Calculated properties

ωB97X-D3(BJ) run on gas-phase reaction Mo(cyclo[CH2CHCHCHCHCHCH])(CO)2 + SiH3OH → MoH(cyclo[CH2CHCHCHCHCHCH])(OSiH3)(CO)2, second reactant: a molecular model of a lone silanol, in its smallest model; surface modeled: silica finished: Hirshfeld partial charge on Mo in the reaction product = 0.43 e
rev-vdW-DF2//r2SCAN+rVV10 run on BCl3 adsorbed on hydroxylated wurtzite ZnO(10-10), with 3.0 terminal OH, 3.0 bridging OH and 3.0 H2O per nm², coverage 0.75 per nm², intact (remark: not checked against measurements; at best metastable, as a reacted form is lower in r2SCAN+rVV10; a bond of the surface opens) finished: E_ads (negative for stable adsorption) = -1.63 eV